First-principles data

formula & system & theory & remark & result \\
\hline
aminated monoclinic HfO$_2$(001) slab with 3.8 NH$_2$ and 3.8 OH per nm², both in bridge sites & C atom (bonded to H, N and C; one of 2 alike) of intact adsorbed pyridine, at a coverage of 0.95/nm² & HSE06 ΔSCF on r2SCAN+rVV10 geometries & its lab check passed, but had no case like this; the surface is metastable, as it has a lower form; less sure, as electrons probably drifted into a level that the hole pulls down & binding energy E$_b$ of the carbon 1s level with respect to the vacuum level of the surface without adsorbates (calibrated to one measured line) 290.72 eV \\
bare Ta(110) & ordered monolayer of the thiol C11H24OS (R-SH → RS* + ½ H2, R = 11-hydroxyundecyl), 3.72 molecules per nm², 2 per cell & r2SCAN+rVV10 on rev-vdW-DF2 geometries & not checked against measurements & ΔE$_{rxn}$ per molecule (vs uncoated surface + gas, negative if favourable) -4.09 eV; WF of the uncoated surface 5.01 eV \\